Simulation summary

DFT (r2SCAN) run on BaIn11Ga (C2/m) finished: magnitude of e²qQ/h at the Ga site = 13.0 MHz, Ga NQR frequency ν_NQR (highest line) = 6.50 MHz
DFT (r2SCAN) run on HfZr2Pd (P4/mmm) finished: density of states at the Fermi level with spin-orbit coupling = 0.85 per eV per atom
r²SCAN+U run on AlBa2Cu2F11 (P32) finished: V_zz(Al) = 0.43 ×10²¹ V/m², asymmetry parameter η of the Al EFG tensor = 0.86, magnitude of e²qQ/h at the Al site = 1.51 MHz, Al NQR frequency ν_NQR (highest line) = 0.409 MHz
DFT (r2SCAN) run on Cu2Al (I4/mmm) finished: interband part of Im ε(ω) at a photon energy of 0.5 eV = 15, interband part of Im ε(ω) at a photon energy of 0.75 eV = 55, interband part of Im ε(ω) at a photon energy of 1 eV = 33, interband part of Im ε(ω) at a photon energy of 1.25 eV = 14, interband part of Im ε(ω) at a photon energy of 1.5 eV = 8.4, interband part of Im ε(ω) at a photon energy of 2 eV = 9.2
DFT (r2SCAN) run on Cr2Ni5Rh5 (C2/m) finished: plasma energy = 4.37 eV, Fermi velocity v_F (rms) = 3.03 ×10⁵ m/s, ρλ = 8.89 ×10⁻¹⁶ Ω m², plasma frequency along the direction where it is lowest = 3.87 eV, ω_p,max = 4.88 eV, figure of merit ρλ along the optimal transport axis = 7.14 ×10⁻¹⁶ Ω m²
DFT (r2SCAN) run on Ga3Ru4Zr (R-3m) finished: Zr 4d partial density of states at the Fermi level per eV per Zr atom = 0.13, Ru 4d partial density of states at the Fermi level per eV per Ru atom = 1.17, Ga 4s partial density of states at the Fermi level per eV per Ga atom = 0.025, Ga 4p partial density of states at the Fermi level per eV per Ga atom = 0.16
r²SCAN+rVV10 run on C16H12CuN4O4 (C2/c) finished: net magnetization = 0.032 T
hybrid DFT (HSE06) run on Cl6CrGaTl2 (P-1) finished: calculated direct gap E_g^dir = 1.90 eV, calculated band gap including spin-orbit coupling = 1.89 eV